| Formula | System | Functional | Remark | Closest bonding distance of adsorbate O to surface Co [Å] |
|---|---|---|---|---|
| H2O2 on unpassivated, bare Co(0001) | intact molecule, surface coverage 1.19 nm^-2 | RPBE | at best metastable, as a reacted form is lower in r2SCAN+rVV10 | 2.27 |